First-principles data

bulk GaAs (F-43m) in which 1.56% of the arsenic sites are occupied by germanium (impurity density 3.4×10²⁰ cm⁻³), periodic array of neutral dopants, at the undoped r2SCAN lattice, no spin-orbit coupling / r2SCAN (remark: not checked against measurements) / Fermi level position below the valence band maximum: 0.138 eV / E_C − E_F: 1.023 eV
gaseous ZrCl2(NEtMe), name: dichloro(ethylmethylamido)zirconium / binary-encounter-Bethe (BEB) theory on Hartree-Fock orbitals with an ωB97M-V threshold (remark: not checked against measurements; Hartree-Fock's electronic state may differ from DFT's) / maximum total EI cross section: 20.4 Å² / electron energy E_max at peak ionization cross section: 73 eV
WN (space group Pm3̄m, No. 221), Mn incorporated on the N sublattice, rich limits set by the pure elements or spontaneous vacancies, ignoring other compounds / RPBE on r2SCAN geometries (remark: not checked against measurements) / E_sol(Mn), W-rich, μ_Mn = E_bulk(Mn): 0.85 eV / E_sol(Mn), N-rich, μ_Mn = E_bulk(Mn): 1.33 eV
amorphous Si3N4 with 4.3 NH2 and 4.3 NH per nm², bis(acetylacetonato)dioxomolybdenum adsorbed, 2.33 nm² cell, gas at 10 Pa / transition-state theory on r2SCAN+rVV10 (remark: not checked against measurements; one patch of a glass that a learned potential made; the slab has a lower form) / log10 of the equilibrium fractional coverage by the intact molecule at 250 °C, ignoring reactions: -4.8
pair of neutral Ba and Au atoms in vacuum, lowest electronic state found, relative to the separate atoms / scalar-relativistic PBE0 (remark: not checked against measurements) / pair potential V(r) at r = 0.9 Å: 563.4 eV / pair potential V(r) at r = 1 Å: 352.4 eV / pair potential V(r) at r = 1.1 Å: 222.1 eV / pair potential V(r) at r = 1.2 Å: 141.5 eV / pair potential V(r) at r = 1.3 Å: 91.09 eV / pair potential V(r) at r = 1.4 Å: 58.95 eV
amorphous Al₂O₃ surface with OH at an areal density of 7.2 nm⁻², C atom (bonded to 3 H and C) of intact adsorbed EtSH, coverage 0.90 per nm² / HSE06 ΔSCF on r2SCAN+rVV10 geometries (remark: not checked against measurements; one small patch, and a learned potential made the glass; the surface is metastable, as it has a lower form) / C 1s core-level shift (CLS) with respect to carbon bonded to 3 H and one C in the free ethanethiol molecule: -0.63 eV
the reaction Ni(iPr-dad)2* + O* → Ni(CH3CH(CH3)NCHCHNC(CH3)CH3)(iPr-dad)* + OH* on Ni(111), iPr-dad: 1,4-diisopropyl-1,4-diazabutadiene / harmonic transition-state theory on optB88-vdW//rev-vdW-DF2 (remark: the same calculation in rev-vdW-DF2 missed its lab check on barriers; a lower minimum lies just before the saddle) / log10 of the forward rate constant in s⁻¹ at 200 °C, per site at unit coverages: 9.6 / log10 of the forward rate constant in s⁻¹ at 300 °C, per site at unit coverages: 9.9 / log10 of the forward rate constant in s⁻¹ at 400 °C, per site at unit coverages: 10.1
beta-Ga₂O₃, F–vacancy defect pair (F_O–V_Ga), in its lowest form at each charge / DD-r2SCAN (remark: not checked against measurements) / relaxation volume ΔV_rel of the 0 charge state: -1.2 Å³
amorphous mixed oxide of indium, gallium and zinc in the atomic proportions 1:4:1, 10 O atoms (those within 4 Å of the defect) at an O vacancy (charge 0; the missing O was bonded to 1 In and 2 Ga; nearest metals In at 1.1 Å, Ga at 1.5 Å, Ga at 3.2 Å, Ga at 3.3 Å and Ga at 3.4 Å) / r2SCAN (remark: not checked against measurements; a learned potential made the glass; includes a lasting rearrangement of the glass) / average O 1s XPS binding-energy shift (initial-state approximation, referenced to the same atoms without the defect): -0.06 eV
Ru(dmpd)2 adsorbed on Ru(0001) precovered with 10.1 H per nm², 1.59 nm² cell, dmpd: 2,4-dimethylpentadienyl / rev-vdW-DF2 (remark: the search may have missed a lower arrangement of the layer) / net Bader charge of the adsorbate: -0.06 e / adsorption-induced work function shift Δφ: -1.35 eV / highest-frequency harmonic mode of the adsorbate: 3092 cm-1
cyclic CH₂CH₂CH₂CH₂CH₂CH₂CHCH adsorbed on the Ir(211) surface / rev-vdW-DF2 / nearest-neighbour C_ads–Ir_surf distance: 2.14 Å / nearest-neighbour H_ads–Ir_surf distance: 1.90 Å / intramolecular C–H bond length of the adsorbed species: 1.18 Å / length of the longest C-C bond within the adsorbed species: 1.54 Å
CF₄ adsorbed on the hydroxylated bixbyite Y₂O₃ (111) surface (3.1 bridging OH nm⁻²), coverage 0.52 per nm², intact / r2SCAN+rVV10 / surface deformation energy: 0.00 eV / adsorbate contribution to the deformation energy: 0.00 eV / interaction energy of the deformed adsorbate and surface: -0.40 eV / non-local van der Waals contribution to the adsorption energy: -0.23 eV / zero-point energy change upon adsorption (ΔZPE): 0.02 eV / largest harmonic wavenumber of the adsorbed species: 1265 cm-1
alpha-quartz SiO₂ (space group P3₂21, No. 154), H–O defect pair (Hᵢ–Oᵢ), charge +1, C1 symmetry, local vibrational mode: the 2nd highest of 3, a bend or wag of H across its bond to O / PBEsol at r2SCAN's lattice / harm. freq.: 1480 cm-1
(Be, Zr)-codoped w-AlN with Be on 12.5% and Zr on 12.5% of cation sites, stress-free, one quasi-random Al36Be6Zr6N48 cell / r2SCAN+rVV10 / effective coordination of Al atoms: 4.0 / average length of bonds to Al: 1.893 Å / effective coordination of Zr atoms: 4.1 / average length of bonds to Zr: 2.057 Å / effective coordination of Be atoms: 3.6 / average length of bonds to Be: 1.815 Å
otherwise H-covered Si(001)-2×1, with one As atom in the nearest like top site that isn't bonded to the site, reaction SiH2Cl2(g) → SiH2Cl* + Cl* (dissociative adsorption) at the two atoms of one dimer (bare Si and bare Si), no H on As, 2.36 nm² cell / transition-state theory on r2SCAN+rVV10 (remark: this method missed its lab check on barriers) / log10 of the gas-surface reaction rate in s⁻¹ per free site at a reactant gas pressure of 1 Torr and 400 °C: 3.3 / log10 of the gas-surface reaction rate in s⁻¹ per free site at a reactant gas pressure of 1 Torr and 600 °C: 2.9 / log10 of the gas-surface reaction rate in s⁻¹ per free site at a reactant gas pressure of 1 Torr and 800 °C: 2.6 / log10 of the gas-surface reaction rate in s⁻¹ per free site at a reactant gas pressure of 1 Torr and 1000 °C: 2.5 / base-10 logarithm of the rate constant (s⁻¹) at 400 °C, with the adsorbed state as the initial state: 11.4 / base-10 logarithm of the rate constant (s⁻¹) at 600 °C, with the adsorbed state as the initial state: 11.5
vacancy-compensated Ba-doped Pca2₁ Hf₀.₅Zr₀.₅O₂, Ba on 9.38% of cation sites and vacancies on 4.69% of O sites, stress-free, one quasi-random Zr15Hf14Ba3O61 cell / LDA (remark: not checked against measurements; a more distorted form of the stress-free polar phase is lower) / lattice parameter a: 5.238 Å / lattice parameter b: 5.026 Å / c-axis lattice parameter: 5.124 Å
hydroxylated monoclinic ZrO2(-111), with 4.5 bridging OH per nm², MoCl5 adsorbed on a full inhibitor layer of butanethiol (bound by BuSH + OH* → C4H9S* + H2O; 3.0 per nm²), 1.33 nm² cell / rev-vdW-DF2//r2SCAN+rVV10 (remark: not checked against measurements) / adsorption energy of the intact molecule, negative when bound: -2.10 eV
W(110) (bare) against a-Si₃N₄ terminated by NH₂ at 4.3 per nm² and NH at 4.3 per nm², initial uptake of dichlorobis(cyclopentadienyl)hafnium after the inhibitor bis(dimethylamino)dimethylsilane (100 Pa; a full layer wherever it stays), precursor at 10 Pa / transition-state theory on rev-vdW-DF2//r2SCAN+rVV10 (no better than guessing on published processes) (remark: this method missed its lab check on sticking probabilities; first steps on ideal surfaces, not a film's selectivity; one patch of a glass that a learned potential made; the reference surface relaxed to a lower form; the slab has a lower form; this approach missed its lab check on selectivity; uptake on W(110) may be too high) / orders of magnitude by which uptake on W(110) is faster than on Si₃N₄ at 150 °C: -10.3 / orders of magnitude by which uptake on W(110) is faster than on Si₃N₄ at 250 °C: -8.6 / orders of magnitude by which uptake on W(110) is faster than on Si₃N₄ at 350 °C: -7.2
a-InGaZnO₄ (low density, 5.24 g/cc), Zn atom (neighbours O at 1.86 and 1.99 Å; H at 1.63 and 1.87 Å; nearest metal Zn at 2.84 Å; 1.63 Å from the defect) at an O vacancy holding two H (charge 0; as two H on metals; the missing O was bonded to 2 Ga and 1 Zn; nearest metals Zn at 1.7 Å, Ga at 2.0 Å, Ga at 2.7 Å, Zn at 2.8 Å and Zn at 3.5 Å) / LAK on r2SCAN geometries (remark: such values missed their lab check; a learned potential made the glass; includes a lasting rearrangement of the glass) / ⁶⁷Zn quadrupolar coupling constant C_Q: 34.5 MHz / asymmetry η_Q of the quadrupole coupling tensor: 0.58
gas-phase dissociative ionization e⁻ + TiCl2(OMe)2 → TiCl(OMe)2⁺ + Cl + 2 e⁻ / PBE0-D3(BJ)//ωB97X-D3(BJ) (remark: not checked against measurements) / minimum energy thermochemically required for the reaction at 0 K: 11.46 eV
single copper adatom on Co(0001) whose surface layer is a quarter Pd / RPBE (remark: the same calculation in r2SCAN+rVV10 missed its lab check on metal adatoms; the added element's arrangement is assumed) / E_ads (vs. isolated atom, negative = bound): -2.581 eV
β-MoSi2 (space group P6222), interstitial Ru / DD-RSH-CAM + a hydrogenic model with r2SCAN's band mass (remark: an unsure finite-size correction; a lower state may be missing; less sure for a partly filled d or f shell; this method missed its lab check) / acceptor ionization energy (0/1-): 0.00 eV / (0/1-) charge transition level below the CBM: 0.36 eV / (1-/2-) charge transition level above the VBM: 0.00 eV / (1-/2-) charge transition level below the CBM: 0.36 eV
dissociation of MgI(NH₂)⁺ into MgI and NH₂⁺ in the gas phase / ωB97M-V//ωB97X-D3(BJ) (remark: not checked against measurements) / energy change on dissociation at 0 K: 5.86 eV
GaN(0001) with OH (θ = 3/4) and H₂O (θ = 1/4) coadsorbed on separate top-layer Ga atoms, surface O atom (bonded to H and Ga, and to Mo of the adsorbate; 0.1 Å below the adsorbate-free surface's top heavy atom; one of 2 alike) beside the adsorbed product of the step O-H* + MoO2Cl2 → O-MoO2Cl* + HCl, coverage 0.95 per nm² / HSE06 ΔSCF on r2SCAN+rVV10 geometries (remark: its lab check passed, but had no case like this; the slab has an unscreened polarization field; the surface is metastable, as it has a lower form; the slab's own field lowers the top's lines by roughly 0.2 eV against the substrate's; the product may have lower forms) / BE(O 1s) relative to E_vac of the surface prior to adsorption (single-line experimental calibration): 536.44 eV